DFT results

r²SCAN predicts that CoPt2Zn (I4/mmm) has a site moments (Co) of 2.13 μB and a site moments (Pt) of 0.18 μB. r²SCAN predicts that Sm3OsO7 (Cmcm) has an elastic constant (C11) of 293 GPa, an elastic constant (C12) of 112 GPa, an elastic constant (C13) of 127 GPa, an elastic constant (C22) of 198 GPa, an elastic constant (C23) of 56.0 GPa and an elastic constant (C33) of 306 GPa. r²SCAN predicts that CsCuMgF6 (Imma) has a magnetic moment of 0.0 μB/atom. r²SCAN gives Sc4NiCu2Al (R-3m) an absorption of a small sphere in water (400 to 700 nm) of 19 μm²/μm³ and an absorption of a small sphere in water (700 to 1350 nm) of 9.3 μm²/μm³. r²SCAN predicts that Co2RhAl8 (Immm) has an elastic constant (C11) of 259 GPa, an elastic constant (C12) of 113 GPa, an elastic constant (C13) of 98.9 GPa, an elastic constant (C22) of 169 GPa, an elastic constant (C23) of 115 GPa and an elastic constant (C33) of 234 GPa. r²SCAN+rVV10 gives CsAgCu2Se2 (C2/m) an electron effective mass of 0.60 m_e. r²SCAN predicts that YRu2As2 (I4/mmm) has an interband ε2 (0.5 eV) of 25, an interband ε2 (0.75 eV) of 28, an interband ε2 (1 eV) of 23, an interband ε2 (1.25 eV) of 18, an interband ε2 (1.5 eV) of 14 and an interband ε2 (2 eV) of 16. r²SCAN predicts that BeAlF5 (C2/c) has a calculated band gap of 9.2 eV. r²SCAN predicts that Mg6PtBi2 (P-62m) has a unscreened plasma energy of free electrons of 4.28 eV, a least unscreened plasma energy over polarisations of 3.70 eV, a lowest plasmon of 12.77 eV, a sunlight absorbed by an opaque piece of 46 %, a daylight through a 10 nm film of 18 % and a width of hyperbolic range of 0.00 eV. r²SCAN gives Sc2AgAu (P4/mmm) a field gradient Vzz (Sc) of -0.02 ×10²¹ V/m², a field gradient Vzz (Ag) of 1.80 ×10²¹ V/m² and a field gradient's asymmetry (Ag) of 0.00. r²SCAN gives ScMnAu4 (P4/mmm) a log moment slope with log volume of 0.30 and a hydrostatic bulk modulus of 127 GPa. r²SCAN gives YbCuBi (P63/mmc) a colour CIELAB (L*) of 80, a colour CIELAB (a*) of -2, a colour CIELAB (b*) of 1 and a colour CIELAB (C*) of 2. r²SCAN+U gives quadruple perovskite LuCu3Fe4O12 a magnetic moment of 0.0 μB/atom. r²SCAN gives TiRhIrIn (F-43m) a nearest neighbours (Rh–In) of 2.73 Å and a nearest neighbours (Ti–Ir) of 2.73 Å. r²SCAN+U shifted to the HSE06 gap gives BaMn8O16 (P2/c) a calculated onset above band gap of 0.01 eV, an onset of direct absorption at 10 per μm of 1.75 eV and an efficiency of an ideal solar cell 0.5 μm thick by direct absorption of 29.5 %. r²SCAN predicts that Ni9S8 (Fm-3m) has a magnetisation of 0.22 T and a spin polarisation at Fermi level of 51 %. r²SCAN predicts that Ca2NiN2 (I4/mmm) has an elastic constant (C11) of 161 GPa, an elastic constant (C12) of 50.0 GPa, an elastic constant (C13) of 46.7 GPa, an elastic constant (C33) of 233 GPa, an elastic constant (C44) of 38.2 GPa and an elastic constant (C66) of 66.7 GPa. r²SCAN+U gives ZrWO4 (I41/amd) a mean Bader basin volume (Zr) of 9.6 Å³, a mean Bader basin volume (W) of 11.0 Å³ and a mean Bader basin volume (O) of 10.7 Å³. r²SCAN gives La6RuRh2Ir (R3) a nearest neighbours (La–Ru) of 2.83 Å, a nearest neighbours (La–Rh) of 2.87 Å and a nearest neighbours (La–Ir) of 2.90 Å. r²SCAN+rVV10 shifted to the HSE06 gap predicts that Rb2AgBiCl6 (rubidium silver bismuth chloride) (I4/m) has a refractive index at long wavelengths of 1.94, an electronic permittivity of 3.75, a refractive index at 589 nm of 2.02, a birefringence at long wavelengths of 0.021, a birefringence at 589 nm of 0.028 and a Abbe number of 15. r²SCAN+U predicts that CaTiF5 (P21/c) has a quadrupole coupling size (Ti) of 41.5 MHz and a highest NQR line (Ti) of 8.23 MHz. r²SCAN+rVV10 predicts that Y2Ag2Te3Se (Cm) has a mean Bader basin volume (Ag) of 22.7 Å³, a mean Bader basin volume (Y) of 15.9 Å³, a mean Bader basin volume (Te) of 38.1 Å³ and a mean Bader basin volume (Se) of 32.4 Å³. r²SCAN predicts that LaCu2Al (P63/mmc) has an interband ε2 (0.5 eV) of 74, an interband ε2 (0.75 eV) of 46, an interband ε2 (1 eV) of 33, an interband ε2 (1.25 eV) of 27, an interband ε2 (1.5 eV) of 24 and an interband ε2 (2 eV) of 12. r²SCAN predicts that Mg2AuZn (Cmcm) has a nearest neighbours (Zn–Zn) of 2.50 Å, a nearest neighbours (Au–Zn) of 2.60 Å and a nearest neighbours (Mg–Au) of 2.72 Å. r²SCAN predicts that ScPdGa5 (P4/mmm) has an elastic constant (C11) of 162 GPa, an elastic constant (C12) of 37.3 GPa, an elastic constant (C13) of 69.5 GPa, an elastic constant (C33) of 164 GPa, an elastic constant (C44) of 36.7 GPa and an elastic constant (C66) of 25.9 GPa. r²SCAN predicts that Zr2Co3Pt (R-3m) has an electrons per atom (filled shells, Zr 4d) of 3.1, a band centre from the Fermi level (filled shells, Zr 4d) of -2.66 eV, an electrons per atom (filled shells, Co 3d) of 7.7, a band centre from the Fermi level (filled shells, Co 3d) of -2.61 eV, an electrons per atom (filled shells, Pt 5d) of 8.9 and a band centre from the Fermi level (filled shells, Pt 5d) of -4.46 eV. r²SCAN predicts that TiWCu (P4/nmm) has a formation energy of -0.1 eV/atom. r²SCAN+U predicts that FeOF (iron(III) oxyfluoride) (P42/m) has a calculated band gap of 2.7 eV. r²SCAN predicts that Mg7Ag2In (P3m1) has a nearest neighbours (Mg–Ag) of 2.69 Å, a nearest neighbours (Mg–In) of 2.85 Å and a nearest neighbours (Mg–Mg) of 2.95 Å. r²SCAN shifted to the HSE06 gap gives Li2(SH)(SeH) (Pmc21) a refractive index at 589 nm (along a) of 1.81, a refractive index at 589 nm (along b) of 1.83 and a refractive index at 589 nm (along c) of 1.88. r²SCAN+rVV10 predicts that Sn4BiSbTe2 (P2/m) has a states at Fermi level with spin-orbit coupling of 0.53 per eV per atom. r²SCAN predicts that Ca2LaAu3 (Cmmm) has a calculated band gap with spin-orbit coupling of 0.00 eV.